Simulation summary

DFT-r2SCAN predicts that an O atom (neighbours Ga at 1.81 Å (which has 4 O), Zn at 1.88 Å (4 O), Ga at 1.88 Å (3 O); 2.51 Å from the defect) at an O vacancy with one H 3.0 Å away (charge 0; as H on metal; the missing O was bonded to 2 Ga and 2 Zn; the metals nearest to the vacant site are Ga at 1.9 Å, Zn at 2.1 Å, Ga at 2.1 Å, Zn at 3.2 Å and Ga at 3.2 Å) in amorphous Ga-Zn oxide (Ga:Zn = 2:1) (remark: a learned potential made the glass; this form is never the stable one in HSE06) has a site-projected s spin magnetisation (PAW sphere) of 0.002 electrons and a p-orbital spin population in the atom's PAW sphere of 0.033 electrons.
LAK on r2SCAN geometries gives an In atom (neighbours O at 2.07, 2.16, 2.19, 2.25 and 2.32 Å; nearest metal Ga at 2.97 Å; 2.25 Å from the defect) at an O vacancy holding one H (charge 0; as H on metal; the missing O was bonded to 2 In and 2 Zn; nearest metals In at 1.9 Å, Zn at 2.2 Å, In at 2.3 Å, Zn at 2.3 Å and In at 3.3 Å) in a-InGaZnO (In:Ga:Zn = 4:2:3) (remark: a learned potential made the glass; this form is never the stable one in HSE06) a site-projected s spin magnetisation (PAW sphere) of 0.034 electrons, a p-orbital spin population in the atom's PAW sphere of 0.035 electrons and a d contribution to the atomic spin moment inside the PAW sphere of 0.007 electrons.
LAK on r2SCAN geometries gives an In atom (neighbours O at 2.16, 2.17, 2.18, 2.20, 2.22 and 2.28 Å; nearest metal Ga at 3.24 Å; 5.4 Å from the defect) at an O vacancy holding one H (charge 0; as H on metal; the missing O was bonded to 2 In and 2 Ga; nearest metals Ga at 2.0 Å, Ga at 2.0 Å, In at 2.5 Å, In at 2.5 Å and In at 3.5 Å) in a-InGaZnO (In:Ga:Zn = 2:3:1) (remark: a learned potential made the glass; this form is never the stable one in HSE06) a site-projected s spin magnetisation (PAW sphere) of 0.003 electrons, a p-orbital spin population in the atom's PAW sphere of 0.003 electrons and a d contribution to the atomic spin moment inside the PAW sphere of 0.001 electrons.
DFT-r2SCAN gives an O atom (neighbours Ga at 1.84 Å (which has 4 O), Ga at 1.89 Å (4 O), Ga at 1.94 Å (4 O); 2.73 Å from the defect) at an O vacancy (charge +1; the missing O was bonded to 2 Ga and 1 Zn; nearest metals Ga at 1.7 Å, Zn at 1.7 Å, Ga at 2.9 Å, Ga at 3.1 Å and Ga at 3.3 Å) in amorphous In-Ga-Zn oxide (In:Ga:Zn = 1:4:1) (remark: a learned potential made the glass; this form is never the stable one in HSE06) a site-projected s spin magnetisation (PAW sphere) of 0.007 electrons and a p-orbital spin population in the atom's PAW sphere of 0.040 electrons.
HSE06 on r2SCAN geometries predicts that an H atom (neighbours In at 1.92 Å (which has 4 O), In at 2.16 Å (5 O); nearest O at 2.53 and 2.68 Å) at an O vacancy holding one H (charge 0; as H on metal; the missing O was bonded to 1 In, 1 Ga and 1 Zn; nearest metals Zn at 1.7 Å, Ga at 1.8 Å, In at 2.3 Å, Zn at 3.4 Å and Zn at 3.5 Å) in amorphous In-Ga-Zn oxide (In:Ga:Zn = 5:1:6) (remark: a learned potential made the glass; it may ionize in a larger cell; this form is never the stable one in HSE06) has a site-projected s spin magnetisation (PAW sphere) of 0.016 electrons.
HSE06 on r2SCAN geometries gives an H atom (neighbours Zn at 1.77 Å (which has 3 O), In at 1.88 Å (4 O); nearest O at 2.80 and 2.83 Å) at an O vacancy with one H 3.1 Å away (charge 0; as H on metal; the missing O was bonded to 1 In, 1 Ga and 1 Zn; the metals nearest to the vacant site are In at 1.7 Å, Zn at 2.2 Å, Zn at 3.2 Å, In at 3.4 Å and Ga at 3.4 Å) in a-InGaZnO4 (low density, 4.75 g/cc) (remark: a learned potential made the glass; this form is never the stable one in HSE06) a site-projected s spin magnetisation (PAW sphere) of 0.005 electrons.
DFT-r2SCAN gives an In atom (neighbours O at 2.11, 2.12, 2.17, 2.24 and 2.44 Å; nearest metal Ga at 3.10 Å; 2.47 Å from the defect) at an O vacancy with one H 3.4 Å away (charge 0; as H on metal; the missing O was bonded to 1 In, 2 Ga and 1 Zn; the metals nearest to the vacant site are In at 1.8 Å, Zn at 2.0 Å, Ga at 2.5 Å, Ga at 3.2 Å and Ga at 3.3 Å) in a-InGaZnO (In:Ga:Zn = 1:2:1) (remark: a learned potential made the glass; this form is never the stable one in HSE06) a site-projected s spin magnetisation (PAW sphere) of 0.002 electrons, a p-orbital spin population in the atom's PAW sphere of 0.001 electrons and a d contribution to the atomic spin moment inside the PAW sphere of 0.000 electrons.